DFT results

With r²SCAN, we obtain for LiAl₂NbO₆ (R3, No. 146) a compression modulus of 183 GPa.
With r²SCAN, we obtain for K₃BiO₄ (P1̄, No. 2) a formation enthalpy of -1.43 eV/atom.